Calculations on a Mo atom (bonded to 5 Cl, and to 3 Cu of the surface) of intact adsorbed MoCl5 on clean Cu(111) (coverage 1.14 per nm²) with r2SCAN+rVV10 yield a shortest bond length Mo-Cl of 2.30 Å, a longest bond length Mo-Cl of 2.53 Å, a shortest bond length Mo-Cu (to the surface) of 2.61 Å, a longest bond length Mo-Cu (to the surface) of 2.97 Å and a height above the adsorbate-free surface's top heavy atom of 2.3 Å.